Computed values

At the VASP (PBE, half hole) level, the Si–NH–Si dimer capped with H2N on the left and H on the right and strained by +1.5% shows a N 1s core-level shift of -0.11 eV and a shift in 2p binding energy of the Si atom on the right of 0.93 eV.
At the r2SCAN ΔSCF with a full core hole level, the Cl–Si(NH)–O–Si–CN dimer under +2% strain shows a N 1s core-level shift of -0.84 eV and a shift in 2p binding energy of the Si atom on the right of 1.50 eV.
At the VASP (PBE, half hole) level, HO–Si–O–Si–CN dimers shows a N 1s core-level shift of -0.90 eV, a ΔE_B(Si 2p) of the left atom of 1.43 eV and a shift in 2p binding energy of the Si atom on the right of 1.50 eV.
According to r2SCAN ΔSCF with a full core hole, H3C–Si–NH–Si–OCH3 dimers at +1.5% strain has a N 1s core-level shift of -0.86 eV and a shift in 2p binding energy of the Si atom on the right of 1.30 eV.
At the VASP (PBE, half hole) level, a +2%-strained surface of NC–Si–O–Si–Cl dimers shows a N 1s core-level shift of -1.12 eV and a ΔE_B(Si 2p) of the left atom of 1.40 eV.
According to VASP (PBE, half hole), NC–Si(NH)–O–Si(NH)–H dimers at −1% strain has a N 1s core-level shift of -0.53 eV, a ΔE_B(Si 2p) of the left atom of 1.53 eV and a shift in 2p binding energy of the Si atom on the right of 1.36 eV.
According to VASP (PBE, half hole), H3C–Si(CH2)–NH–Si–H dimers at +1.5% strain has a N 1s core-level shift of -0.70 eV and a shift in 2p binding energy of the Si atom on the right of 0.93 eV.
According to VASP (PBE, half hole), the F–Si–O–Si(NH)(O)–NH2 dimer under −1% strain has a N 1s core-level shift of 1.08 eV and a ΔE_B(Si 2p) of the left atom of 2.20 eV.